## Zn2Sn2SbP3 (C2)
HSE06 results
volume: 24.7 Å³ per atom

## iron chromium oxide (FeCrO3) (R3c), (01-12) surface
r2SCAN results
remark: may be polar
surface energy: 1.46 J/m²

## V2SiO5 (I41/amd)
HSE06 results
magnetic moment: 0.00 μB per atom

## Ba2InSbO6 (Fm-3m)
HSE06 results
calculated band gap: 2.62 eV